Computed values

Crystal, Symmetry, Case, Functional, Remark, Result
Hf2InN(11-20) slab, R3m, 9.6 Å thick layer, HSE06, -, workfunction 3.41 eV
Pb2VO2F5, P-1, "Sr substituting for Pb (site 1 of 2), 1 in 8", PBEsol, -, calculated maximum bandgap in the neighbourhood of the Fermi energy 2.552 eV; calculated gap between the highest occupied and lowest unoccupied levels 2.552 eV
CdGa4P4S, Cm, "point defect Ti_{Ga} (site 2 of 4), 1 of 12 replaced", r²SCAN, -, calculated maximum bandgap in the neighbourhood of the Fermi energy 1.098 eV; calculated gap between the highest occupied and lowest unoccupied levels 0.000 eV
LiNi2Si, -, "(110) film, about 10 Å thick, with Cu for the outermost Li", rMS-RPBEl, -, workfunction 4.86 eV
LaYO3, Imma, "Lu substituting for La, 1 in 6", HSE06, -, calculated maximum bandgap in the neighbourhood of the Fermi energy 4.884 eV; calculated gap between the highest occupied and lowest unoccupied levels 4.884 eV
Ti2Nb3Ru5(100) slab, C2/m, 12.9 Å thick layer, HSE06, doubtful: it includes the strain energy of another functional's geometry, surface energy σ 2.58 J/m^2
RhAu2Zn3, P4/mmm, -, PET-OMat-S (machine-learned potential), -, bulk modulus B_0 122 GPa
Sr5SSe4, I4/mmm, "neutral Se vacancy (site 2 of 2), 30-atom cell", r²SCAN, -, average outward movement of the atoms coordinating the defect site -0.013 Å; maximum atomic displacement in the host lattice 0.030 Å